Calculations on a C atom (in CF2; bonded to 2 F, and to O and Si of the surface) of reacted CF2 (inserted into a surface Si-O bond) on amorphous SiO2 surface with OH at an areal density of 4.1 nm⁻² (adsorption density 0.69 nm⁻²) with r2SCAN ΔSCF on r2SCAN+rVV10 geometries (remark: its lab check passed, but had no case like this; one small patch, and a learned potential made the glass; the surface is metastable, as it has a lower form; other products may be lower) yield a BE(C 1s) relative to E_vac of the surface prior to adsorption (single-line experimental calibration) of 296.12 eV.